DFT results

Task: estimate the r²SCAN+rVV10 result for Cd₃Cl₂Hg₂S₄ (space group Cm).
Answer: heat of formation -0.69 eV/atom

Task: estimate the DFT-r2SCAN result for AlNaO₈Si₃ (space group P1).
Answer: heat of formation -2.98 eV/atom
In experiments on AlNaO8Si3 (albite, P-1), the formation enthalpy is -3929.9 kJ/mol (298 K).

Q: What does DFT-PBEsol give for HfVMn2 (space group Fm-3m)?
A: The heat of formation is -0.10 eV/atom.

Q: What does DFT-r2SCAN give for OTi₂ (space group Pnnm)?
A: The heat of formation is -1.97 eV/atom.

Task: estimate the r²SCAN+D4 result for BiBr₅NbSe₂ (space group F222).
Answer: heat of formation -0.81 eV/atom

Task: estimate the r²SCAN+rVV10 result for Bi₂CdSe₄ (space group R-3m).
Answer: heat of formation -0.52 eV/atom

Task: estimate the DFT-PBE result for SrY2BeO5 (space group I4/mcm).
Answer: heat of formation -3.17 eV/atom

Task: estimate the r²SCAN+U result for AlCrCs₂F₆ (space group Fm-3m).
Answer: heat of formation -3.05 eV/atom

Q: What does DFT-r2SCAN give for La₂P₅Th₃ (space group I4/mmm)?
A: The heat of formation is -1.78 eV/atom.

Task: estimate the LAK result for Li3P (space group Fm-3m).
Answer: heat of formation -0.71 eV/atom

Q: What does DFT-r2SCAN give for BaPbLaI7 (space group C2/m)?
A: The heat of formation is -1.49 eV/atom.

Task: estimate the r²SCAN+U result for CoO₂Sr (space group Cmcm).
Answer: heat of formation -2.16 eV/atom

Q: What does r²SCAN+U give for Fe₄MoO₁₂Ra₃ (space group C2)?
A: The heat of formation is -2.25 eV/atom.

Task: estimate the DFT-r2SCAN result for Mg₂PtSi (space group P6₃/mmc).
Answer: heat of formation -0.66 eV/atom

Task: estimate the DFT-r2SCAN result for L10 HgPt.
Answer: heat of formation -0.01 eV/atom

Task: estimate the r²SCAN+rVV10 result for S₄SiZn₂ (space group Pmn2₁).
Answer: heat of formation -0.87 eV/atom